Relaxed structures from a DFT study of Ni on Al's site in GaAl7N8 (Cm)

They can include metastable forms and reference structures, such as a clean host or a free molecule. Learned potentials proposed many of the starting structures, and made any amorphous part.

A periodic cell (Al27Ga4N32Ni, charge -2, atomic moments summing to 1 μB), relaxed in r2SCAN:
64
Lattice="-5.0094 -6.2314 -5.3961 5.0094 -6.2314 5.3961 -5.0098 -6.2314 5.3975" pbc="T T T"
Ga -5.005 -6.23 -5.389
Al -5.003 -7.778 -2.683
N -4.385 -9.349 -1.838
Al -2.481 -9.314 -1.804
N -4.633 -6.23 -1.788
Ni -2.598 -6.23 -1.811
Al -2.48 -3.146 -1.804
Al -5.005 -12.461 0.003
N -1.95 -12.462 0.001
N -6.966 -9.336 -0.016
Ga -5.019 -9.342 -0.001
N -1.893 -9.349 0.007
Al -5.003 -6.23 0.001
Ga -0.026 -6.23 -0.005
N -1.893 -3.111 0.007
N -1.912 -6.23 0.152
Al -7.503 -10.913 0.929
N -4.379 -10.936 0.905
Al -2.496 -10.895 0.9
N 0.612 -10.871 0.92
N -4.402 -7.762 0.937
Al -2.499 -7.779 0.895
N 0.626 -7.829 0.93
Al -2.499 -4.681 0.895
N 0.625 -4.632 0.93
N 0.612 -1.589 0.92
N -6.837 -14.158 2.614
N -6.836 -10.766 2.614
Al -5.014 -14.02 2.696
N -1.915 -14.038 2.686
Al -5.013 -10.903 2.696
N -1.915 -10.885 2.686
Al 0.007 -10.914 2.713
Al -5.013 -7.793 2.71
N -1.897 -7.805 2.719
Al -0.001 -7.796 2.699
N -1.897 -4.655 2.719
Al -0.001 -4.665 2.699
N -4.406 -15.584 3.607
Al -2.514 -15.572 3.592
N -4.363 -12.462 3.558
Al -2.449 -12.461 3.603
Al -2.513 -9.351 3.592
N -4.405 -9.339 3.607
N 0.625 -9.343 3.558
N -4.382 -6.23 3.561
Al -2.482 -6.23 3.587
N 0.587 -6.23 3.594
Al 2.493 -6.23 3.598
Al -4.998 -15.575 5.403
N -1.919 -12.461 5.432
N -1.957 -9.355 5.379
Al -4.999 -9.349 5.403
Ga -0.009 -9.349 5.395
N -1.897 -6.23 5.385
Al -2.499 -14.022 6.317
Al -2.499 -10.901 6.316
N 0.608 -10.93 6.333
Al -2.494 -7.779 6.324
N 0.63 -7.756 6.301
Al 2.513 -7.796 6.296
N -1.9 -13.998 8.116
N -1.9 -10.925 8.116
Al -0.004 -10.899 8.105

A periodic cell (Al27Ga4N32Ni, charge +3), relaxed in DD-RSH-CAM with forces of up to 0.19 eV/Å left:
64
Lattice="-5.0094 -6.2314 -5.3961 5.0094 -6.2314 5.3961 -5.0098 -6.2314 5.3975" pbc="T T T"
Al -5.014 -7.804 -2.69
Al -2.503 -9.36 -1.791
N -4.386 -9.338 -1.836
Ni -2.518 -6.283 -1.807
N -4.413 -6.207 -1.795
Ga -9.845 -12.458 -0.001
N -6.941 -12.461 0.002
Al -5.018 -12.458 0.006
N -2.074 -12.457 0.001
N -6.967 -9.344 0.023
Ga -5.011 -9.338 -0.009
N -1.913 -9.332 0.004
Al -0.019 -9.328 -0.011
N -2.037 -6.209 0.046
N -1.908 -3.102 0.024
Al -0.009 -3.112 -0.005
Al -7.541 -10.905 0.842
N -4.392 -10.932 0.916
N 0.584 -10.859 0.921
Al -2.504 -10.843 0.937
N -4.407 -7.752 0.924
N 0.591 -7.815 0.929
N 0.593 -4.63 0.929
N 0.589 -1.584 0.923
Al -2.53 -7.837 0.953
Al -2.523 -4.601 0.965
N -6.9 -14.013 2.686
Al -4.982 -14.023 2.701
N -1.893 -14.017 2.725
Al -4.914 -10.903 2.704
N -1.905 -10.892 2.714
Al -0.016 -10.865 2.706
N -6.876 -10.808 2.655
Al -5.018 -7.791 2.704
N -1.914 -7.786 2.716
Al -0.02 -7.778 2.715
N -1.905 -4.655 2.725
Al -0.009 -4.661 2.719
Al 2.477 -6.222 3.534
N -4.417 -15.569 3.605
Al -2.516 -15.569 3.615
N -4.39 -12.464 3.562
Al -2.469 -12.457 3.597
N -4.423 -9.341 3.6
Al -2.514 -9.337 3.613
N 0.602 -9.331 3.568
N -4.414 -6.225 3.558
Al -2.486 -6.223 3.583
N 0.588 -6.224 3.604
Al 2.461 -9.283 3.668
Ga -4.811 -12.452 5.399
N -1.925 -12.455 5.41
Al -0.013 -12.45 5.434
N -1.963 -9.336 5.405
Ga -0.014 -9.338 5.405
Al -2.496 -14.024 6.311
Al -2.491 -10.883 6.31
N 0.609 -10.927 6.325
Al -2.505 -7.79 6.288
N 0.614 -7.745 6.319
Al 2.496 -7.824 6.354
N -1.908 -14.035 8.101
N -1.903 -10.902 8.096
Al -0.007 -10.887 8.103

A periodic cell (Al27Ga4N32Ni, charge -3), relaxed in DD-RSH-CAM with forces of up to 0.16 eV/Å left:
64
Lattice="-5.0094 -6.2314 -5.3961 5.0094 -6.2314 5.3961 -5.0098 -6.2314 5.3975" pbc="T T T"
Ga -5.003 -6.239 -5.386
Al -4.893 -7.735 -2.664
Ni -2.743 -6.511 -1.979
Al -7.476 -9.362 -1.786
N -4.408 -9.389 -1.824
Al -2.491 -9.282 -1.797
Al -2.487 -3.159 -1.804
N -4.795 -6.149 -1.715
N -1.946 -12.465 0.006
N -6.975 -9.362 0.017
Ga -5.031 -9.362 0.01
N -1.901 -9.355 0.017
Ga -0.043 -6.246 -0.032
N -1.912 -3.143 0.003
Al -0.014 -3.148 -0.012
N -1.932 -6.238 0.103
N -4.384 -10.953 0.91
Al -2.507 -10.902 0.903
N 0.589 -10.873 0.929
Al -2.517 -7.772 0.873
N 0.605 -7.838 0.931
Al -2.514 -4.706 0.894
N 0.602 -4.65 0.925
N 0.548 -1.627 0.869
Al -7.521 -10.965 0.98
N -4.425 -7.771 0.95
N -6.651 -14.29 2.576
N -6.833 -10.785 2.648
N -1.882 -14.054 2.7
Al -4.891 -14.043 2.696
Al -5.015 -10.932 2.706
N -1.936 -10.855 2.68
Al -0.026 -10.882 2.719
Al -5.026 -7.804 2.724
N -1.916 -7.806 2.705
Al -0.018 -7.8 2.698
N -1.9 -4.679 2.708
Al -0.01 -4.683 2.696
N -4.345 -15.609 3.637
N -4.304 -12.469 3.566
Al -2.368 -12.457 3.621
N -4.412 -9.354 3.601
Al -2.528 -9.34 3.608
N 0.614 -9.331 3.569
N -4.387 -6.234 3.561
Al -2.486 -6.24 3.593
N 0.586 -6.245 3.588
Al 2.49 -6.233 3.608
Al -5.003 -15.584 5.403
N -1.98 -9.342 5.397
Ga -0.028 -9.336 5.415
N -1.885 -6.238 5.374
Al 0.011 -6.245 5.399
N -1.954 -12.468 5.49
Al -0.042 -12.451 5.454
Al -2.52 -14.042 6.335
Al -2.524 -10.89 6.336
N 0.685 -7.756 6.284
Al 2.556 -7.811 6.306
N 0.59 -10.922 6.36
Al -2.537 -7.728 6.413
N -1.914 -14.008 8.133
N -1.916 -10.93 8.134
Al -0.014 -10.886 8.13
